Simulation summary

Al₂InNAs₂ [Cm]
functional: DFT-PBEsol
ΔH_f: -0.4 eV/atom

In₂Pt₄YCa [P6̄m2]
functional: PET-OMat-S (machine-learned potential)
ΔH_f: -0.8 eV/atom

GaAu₂BaSi [P4/nmm]
functional: DFT (r2SCAN)
ΔH_f: -0.6 eV/atom

V₂Ta₃C₅ [I4/mmm]
functional: optPBE-vdW
remark: doubtful: it includes the strain energy of another functional's geometry
ΔH_f: -0.6 eV/atom

TaTe4Cl [C2/c]
functional: rev-vdW-DF2
ΔH_f: -0.4 eV/atom

Cd₄ZnSeS₄ [P1]
functional: DFT (r2SCAN)
ΔH_f: -0.8 eV/atom

Nb3MoAl4 [I4mm]
functional: TM
ΔH_f: -0.2 eV/atom

W₅Al₂ [R3̄m]
functional: PET-OMat-S (machine-learned potential)
ΔH_f: 0.1 eV/atom

SrP₂ [P2₁/c]
functional: vdW-DF3-opt2
remark: doubtful: it includes the strain energy of another functional's geometry
ΔH_f: -0.9 eV/atom

ThPo2Br2 [C2/m]
functional: DFT-PBEsol
ΔH_f: -1.2 eV/atom

BiSbGe₂O₇ [C2]
functional: revTPSS
remark: doubtful: it includes the strain energy of another functional's geometry
ΔH_f: -1.4 eV/atom

Si2Te3 [P-31m]
functional: hybrid DFT (HSE06)
remark: doubtful: it includes the strain energy of another functional's geometry
ΔH_f: 0.0 eV/atom
measured: Si2Te3 (P-31c): formation enthalpy -18.3 kcal/mol (mass spectrometry of vapour)

NiIrCaP₂ [I4̄m2]
functional: TM
remark: doubtful: it includes the strain energy of another functional's geometry
ΔH_f: -0.8 eV/atom

TaSn₂TiSe₅S₃ [Pm]
functional: r²SCAN+D3(BJ)
ΔH_f: -0.8 eV/atom

NiTiMg [P4/nmm]
functional: DFT (r2SCAN)
ΔH_f: -0.2 eV/atom

Pt5Zn2Al [Pbam]
functional: DFT (r2SCAN)
ΔH_f: -0.7 eV/atom

ZnCu₅Au₄ [C2/m]
functional: DFT (r2SCAN)
ΔH_f: -0.1 eV/atom

Nb₂TiC [P6₃/mmc]
functional: r²SCAN+SOC
remark: doubtful: it includes the strain energy of another functional's geometry
ΔH_f: -0.4 eV/atom

AlCuTi [P6̄m2]
functional: PET-OMat-S (machine-learned potential)
ΔH_f: -0.3 eV/atom

AlV₃ [Cmmm]
functional: DFT (r2SCAN)
ΔH_f: -0.1 eV/atom

Al2Ga3N3As2 [C2]
functional: MS2
remark: doubtful: it includes the strain energy of another functional's geometry
ΔH_f: -0.6 eV/atom

BiAlTe3 [P21/m]
functional: r²SCAN+D3(BJ)-ATM
ΔH_f: -0.3 eV/atom

PdNiCu2 [R-3m]
functional: hybrid DFT (HSE06)
remark: doubtful: it includes the strain energy of another functional's geometry
ΔH_f: -0.1 eV/atom

WV₉ [P2₁/m]
functional: MACE-MPA-0 (machine-learned potential)
ΔH_f: 0.0 eV/atom